Simulation summary

r2SCAN run on Ge3N4 [P-43m] finished: modulus of rigidity = 110 GPa, E-modulus = 273 GPa; vs lab value: Ge3N4 (γ, spinel, Fd-3m): shear modulus = 141 GPa (nanoindentation)
r2SCAN run on orthorhombic GaCr2Ge [No. 63] finished: highest magnetic moment on any atom = 2.43 Bohr magnetons, μ_0M = 0.00 T, abs(P(E_F)) = 0.00 %, energy by which FM order is favored over the best competing order = -249 meV per magnetic atom
r2SCAN run on MoS2-type rhenium dinitride finished: enthalpy of formation = 0.5 eV per atom
HSE06 run on monoclinic TiAl6Li3Cs5F30 [No. 8] finished: theoretical minimum direct band gap = 3.24 eV